DFT results

| formula | case | functional | remark | result |
|---|---|---|---|---|
| the aqueous cleavage of the Ti-O bond of Ti(OH)3-OSi(OH)3 (a cluster model of a silicate of Ti) by HF2⁻ | 3 further explicit waters, etchant at 1 mol/L, a path on which the metal first binds the new group | PBE0-D3(BJ)/SMD//B3LYP-D4 | this method missed its lab check; includes the metal's uptake of water; the metal may hold too few waters; forms with a further bridge, which can be much lower, were left out | free-energy change from the separated reactants to the third intermediate at 25 °C (scissile bond intact, incoming non-water group coordinated to the metal) -22.6 kJ mol⁻¹; ΔG(TS4) vs. separated reactants (Ti–O cleavage, 25 °C) -18.7 kJ mol⁻¹; ΔGPC relative to isolated reactants (T = 25 °C) -35.5 kJ mol⁻¹ |
| the gas-phase reaction Al(C2H5)2Cp → Al(C2H5)(CH2)Cp + CH3 | - | ωB97M-V//PBE0-D3(BJ) | not checked against measurements | molar enthalpy of reaction at 298 K 347.7 kJ mol⁻¹ |
| SiI3(ads) → SiI2(ads) + I(ads) on the Mo(321) surface | - | RPBE//rev-vdW-DF2 | a reactant or product has no intact minimum; further bonds break past the saddle | reaction barrier measured from the adsorbed reactant 0.04 eV |
| a-Al2O3 with an OH site density of 7.2 sites/nm² | reaction O-H* + Ru(EtCp)2 → O-Ru(EtCp)* + EtCpH (Ru(EtCp)2 = bis(ethylcyclopentadienyl)ruthenium) at a full inhibitor layer of ethanol (bound by EtOH + OH* → C2H5O* + H2O; 5.4 per nm²), lateral cell area: 1.11 nm² | optB88-vdW//r2SCAN+rVV10 | not checked against measurements; a higher saddle may lie on the way; from a constrained structure, not a true saddle; one patch of a glass that a learned potential made; the slab has a lower form | ΔE‡ relative to the separated reactants 3.39 eV; activation barrier from the adsorbed state 4.39 eV; ΔE‡ shift of the TS level by the inhibitor (inhibited − uninhibited, best site on each) 2.86 eV |
| Si(111) surface with each outermost Si atom capped by one F atom | surface F atom (bonded to Si, and to Hf of the adsorbate; level with the adsorbate-free surface's top heavy atom) beside reacted HfCl4 (split into Cl3FHf (with F from the slab, on F) and Cl (on Si)), surface coverage 0.87 nm⁻² | r2SCAN+rVV10 | an idealized termination; other products may be lower | d_F-Si 1.65 Å; distance from surface F to the bonded Hf atom of the adsorbate 2.49 Å |
| Σ5 (201) twin boundary in B20 CoSi | - | PBEsol + Landauer transport | the same calculation in r2SCAN missed its lab check on pure metals' clean boundaries; sensitive to the cell, as the crystal has few channels; its magnetic state is unsure | specific resistance 36.5 fΩ m²; mean electron reflection probability 73.3 %; specific Landauer conductance (per unit area) 0.02005 ×10¹⁵ S/m² |
| amorphous In-Ga-Zn oxide (In:Ga:Zn = 5:1:3) | O atom (bonded to 1 In, 1 Ga and 2 Zn at 1.90 to 2.35 Å), defect-free, quenched sample 1 | DFT-r2SCAN | such values missed their lab check; a learned potential made the glass | ¹⁷O QCC (C_Q) -1.98 MHz; quadrupolar asymmetry parameter ηQ 0.68 |
| gas-phase dissociative electron attachment e⁻ + tBuNH2 → CH3C(CH2)(CH3)NH2⁻ + H | parent molecule: tert-butylamine | r2SCAN-D4//ωB97X-D3(BJ) | not checked against measurements | 0 K thermochemical threshold energy 3.99 eV |